{"compound": "α-cristobalite SiO2(101) with 4.9 single silanols per nm²", "system": "reaction O-Sb(OEt)2* + H2O → O-Sb(OH)(OEt)* + EtOH (co-reactant's ligand exchange; following O-H* + Sb(OEt)3 → O-Sb(OEt)2* + EtOH; the grafted Sb is bonded to one O of the surface), 1.63 nm² cell", "method": "r2SCAN+rVV10", "remark": "not checked against measurements", "pre-reaction adsorption energy, negative when bound [eV]": -0.80, "E(separated products) − E(separated reactants) [eV]": 0.25, "reaction energy at the most stable site found, from separated reactants to separated products [eV]": 0.10, "reaction energy excluding product desorption (separated reactants to adsorbed products) [eV]": 0.07, "desorption energy of the volatile product [eV]": 0.18}